DFT results

* W2 cluster adsorbed on monolayer MoS₂, non-reacted adsorption configuration: HSE06+D3(BJ)//r2SCAN+rVV10 (remark: the same calculation in r2SCAN+rVV10 missed its lab check; rests on an intact structure that is metastable against reacting with the surface) energy of the heaped or upright form less the flat-lying form 0.81 eV
* 2-atom Ru cluster on TiN(111), with a full layer of O in the places of the next N, and H on one O in three, non-reacted adsorption configuration: r2SCAN+rVV10 (remark: this method missed its lab check; rests on an intact structure that is metastable against reacting with the surface; an idealized termination) energy of the heaped or upright form less the flat-lying form 0.29 eV